DFT results

## HfZr₃BN₃ (Pm3̄m)
r2SCAN results
elastic constant C11: 489 GPa
elastic constant C12: 114 GPa
elastic constant C44: 148 GPa

## Sr₄MgRh₃O₁₂ (Im3̄m)
r2SCAN results
Sr-site V_zz: -1.40 ×10²¹ V/m²
η_Q(Sr): 0.00
Sr quadrupolar coupling magnitude: 10.3 MHz
Sr NQR frequency ν_NQR (highest line): 1.72 MHz
Mg-site V_zz: 0.00 ×10²¹ V/m²
Rh-site V_zz: -2.18 ×10²¹ V/m²